r2SCAN+rVV10 gives BaPt4Bi12 [Im-3] a position of the reflectivity dip of 470 nm and a reflectivity at the dip of 55 %.

DFT-r2SCAN predicts that CrCo₂Rh [I4̄m2] has a position of the reflectivity dip of 460 nm and a reflectivity at the dip of 59 %.

DFT-r2SCAN predicts that HfCoRhIn [F-43m] has a position of the reflectivity dip of 600 nm and a reflectivity at the dip of 44 %.

DFT-r2SCAN predicts that Sr₂Pd₃Ga [P6₃/mmc] has a position of the reflectivity dip of 510 nm and a reflectivity at the dip of 45 %.

DFT-r2SCAN gives TaPt₅ [Cmmm] a position of the reflectivity dip of 520 nm and a reflectivity at the dip of 56 %.

DFT-r2SCAN predicts that Co2CuAl3 [P4/mmm] has a position of the reflectivity dip of 460 nm and a reflectivity at the dip of 39 %.

DFT-r2SCAN predicts that CrFe [P4/nmm] has a position of the reflectivity dip of 460 nm and a reflectivity at the dip of 55 %.

DFT-r2SCAN gives SrY(BO₃)₂ [R3̄] a position of the reflectivity dip of 540 nm and a reflectivity at the dip of 2 %.

DFT-r2SCAN gives Sc₂Ni₃Si [R3̄m] a position of the reflectivity dip of 400 nm and a reflectivity at the dip of 42 %.

DFT-r2SCAN gives SrAgAu₂Zn [I4̄m2] a position of the reflectivity dip of 570 nm and a reflectivity at the dip of 62 %.

r2SCAN+U+rVV10 gives TlCrBr2F [P4/mmm] a position of the reflectivity dip of 520 nm and a reflectivity at the dip of 11 %.

DFT-r2SCAN gives Zr₄ZnAl [I422] a position of the reflectivity dip of 650 nm and a reflectivity at the dip of 58 %.